Task: estimate the HSE06 on r2SCAN geometries result for an O atom (bonded to 1 In, 1 Ga and 1 Zn; 3.64 Å from the defect) at an O vacancy holding one H (charge +1; as H on metal; the missing O was bonded to 3 In and 1 Zn; nearest metals In at 2.0 Å, Zn at 2.0 Å, In at 2.3 Å, In at 2.4 Å and Ga at 3.2 Å) in non-crystalline In–Ga–Zn oxide with [In]:[Ga]:[Zn] = 2:1:1 (remark: such values missed their lab check; a learned potential made the glass).
Answer: ¹⁷O quadrupole coupling constant (C_Q) 5.24 MHz

Task: estimate the optB88-vdW//rev-vdW-DF2 result for the elementary step HI_ad → H_ad + I_ad on the Rh(111) surface in the presence of 3.0 coadsorbed PF3 per nm² (lateral cell area: 1.01 nm²) (remark: not checked against measurements).
Answer: reaction energy at infinite separation of the adsorbed species -1.79 eV

Task: estimate the ωB97M-V/SMD//B3LYP-D4 result for the aqueous cleavage of the Si-Br bond of Si(SiH3)3-Br (a cluster model of silicon after a halogen's etch) by HO2⁻ (keeping its O-O bond) (3 further explicit waters, etchant at 1 mol/L, associative path) (remark: this method missed its lab check).
Answer: relative Gibbs energy of the intermediate adduct (25 °C, separated reactants taken as zero) -67.2 kJ mol⁻¹

Task: estimate the r2SCAN result for InAs (F-43m) at a substitutional Pb doping level of 2.8×10²⁰ cm⁻³ (In-site dopant fraction x = 1.56%) (ordered neutral dopants, r2SCAN+rVV10 lattice parameters of the pristine host, spin-orbit coupling neglected) (remark: not checked against measurements; its carriers are neither clearly free nor bound).
Answer: folding-corrected conduction band slope dE/dk relative to the undoped band's, at the energy one electron per dopant would fill up to 0.97, unfolded conduction band (CB) weight at the Fermi level for an electron density equal to the dopant density 83 %, Pb character of the conduction band at the Fermi level corresponding to one electron per dopant 0.8 % and projection of the pristine host conduction band onto the atom the dopant replaces, at the Fermi energy assuming one electron per dopant 1.0 %

Task: estimate the r2SCAN result for the bound B–vacancy pair, with the vacancy on the P site, in hexagonal molybdenum phosphide (MoP) (space group P-6m2, hexagonal) (B in 6-fold Mo coordination).
Answer: energy quantum of the softest of the three localised boron vibrations with the host held fixed 55 meV, B vibrational energy ħω (middle of three modes, frozen host lattice) 55 meV and highest of the three localised-mode energies of boron (frozen host) 55 meV

Q: What does HSE06 ΔSCF on r2SCAN geometries give for a Ga atom (neighbours O at 1.80, 1.86, 1.88 and 1.89 Å; nearest metal In at 2.98 Å; 2.52 Å from the defect) at an O vacancy (charge +2; the missing O was bonded to 3 Ga; nearest metals Ga at 2.2 Å, Ga at 2.5 Å, Ga at 2.6 Å, Ga at 2.8 Å and Ga at 3.1 Å) in amorphous In-Ga oxide (In:Ga = 2:1) (remark: not checked against measurements; a learned potential made the glass; the structure isn't a minimum in HSE06; without the cell's charged background, about 0.2 eV higher per unit of positive charge)?
A: The Ga 2p binding energy relative to the average for gallium in the defect-free film is 0.56 eV.

Task: estimate the optB88-vdW//rev-vdW-DF2 result for SiH2I adsorbed on Si-terminated IrSi(011) (axes b < a < c) precovered with 7.6 Si per nm² (lateral cell area: 1.57 nm²) (remark: the same calculation in rev-vdW-DF2 missed its lab check on clean surfaces; an adsorbed state may be short-lived).
Answer: ΔE_ads relative to the clean surface (positive = weaker adsorption) 0.80 eV

Q: What does r2SCAN+rVV10//rev-vdW-DF2 give for the reaction Al(N(CH3)2)Cl2* → Al(N(CH3)2)Cl* + Cl* on Al/Cu-terminated η2-CuAl(001) (axes b < c < a) (remark: the same calculation in rev-vdW-DF2 missed its lab check)?
A: The activation barrier relative to the adsorbed reactant is 0.61 eV and the transition-state energy relative to the gas-phase reactant is -2.27 eV.

Task: estimate the ωB97M(2) with measured sublimation enthalpies and rev-vdW-DF2's formation energy of the solid result for the reaction Co(iPr-dad)2(g) + 2 SiH4(g) → CoSi2(s) + 6 C2H4(g) + 4 HCN(g) + 6 H2(g) (iPr-dad: 1,4-diisopropyl-1,4-diazabutadiene) (remark: the same calculation in ωB97M-V missed its lab check).
Answer: ΔH_rxn(298 K) 7.43 eV

Task: estimate the ωB97M-V/SMD//B3LYP-D4 result for the aqueous cleavage of the Si-N bond of Si(OH)3-NHSi(OH)3 (a cluster model of silicon nitride) by H2PO4⁻ (3 further explicit waters, etchant at 1 mol/L, associative path) (remark: this method missed its lab check; the change with temperature is unreliable; ωB97M-V's Si-N barriers are far below those from measured etch rates).
Answer: maximum Gibbs energy rise from the reactants or any minimum to a later transition state at 80 °C 61.3 kJ mol⁻¹, per-bond log10 TST rate (rate in s⁻¹) for 1 M etchant at T = 80 °C 3.8, maximum Gibbs energy rise from the reactants or any minimum to a later transition state at 160 °C 80.3 kJ mol⁻¹ and per-bond log10 TST rate (rate in s⁻¹) for 1 M etchant at T = 160 °C 3.3

Task: estimate the r2SCAN result for an O atom (bonded to 1 In and 3 Zn at 1.96 to 2.09 Å) in non-crystalline In–Ga–Zn oxide with [In]:[Ga]:[Zn] = 1:1:4 (pristine structure from quench run 6) (remark: such values missed their lab check; a learned potential made the glass).
Answer: ¹⁷O quadrupole coupling constant (C_Q) -2.85 MHz and asymmetry η_Q of the quadrupole coupling tensor 0.64

Q: What does r2SCAN give for an O atom (bonded to 3 Ga; 2.73 Å from the defect) (the higher in shift of 2 such) at an O vacancy with one H 2.9 Å away (charge -1; as H on metal; the missing O was bonded to 3 Ga; the metals nearest to the vacant site are Ga at 1.5 Å, Ga at 1.6 Å, Ga at 2.1 Å, Ga at 3.1 Å and Ga at 3.5 Å) in a-Ga-Zn-O (cation ratio Ga:Zn = 5:1) (remark: not checked against measurements; a learned potential made the glass; metals trap two of the electrons; without the cell's charged background, about 0.2 eV higher per unit of positive charge; with the core hole its sign may differ)?
A: The initial-state O 1s core-level binding energy shift relative to the O average in the defect-free film is 0.04 eV and the O 1s binding energy shift without final-state effects, relative to the same atom in the absence of the defect is -0.19 eV.